Simulation summary

Calculations on a C vacancy with added 2 H near the interface of SiO2 on the polar faces of 4H-SiC (3.8 Å into the 4H-SiC from its (0001) silicon-face interface with SiO2 (interface 1)) with r2SCAN (remark: one site in one model; a metastable level in HSE06; the same calculation in HSE06 missed its lab check) yield a transition level above valence band of 4H-SiC (0/-1) of 2.48 eV and a transition level above valence band of 4H-SiC (-1/-2) of 2.53 eV.